Computed values

According to DD-RSH-CAM, a vanadium-for-Si substitution in 4H-SiC (Wyckoff 2a site, 4-fold coordinated by C, mean neighbour distance 1.88 Å) (remark: this method missed its lab check) has a maximum stable charge state of 1 e and a lowest stable net charge of -1 e.

At the DD-RSH-CAM level, the Ti$_{\mathrm{Al}}$ defect in AlAs (remark: this method missed its lab check) shows a maximum stable charge state of 1 e and a lowest stable net charge of -1 e.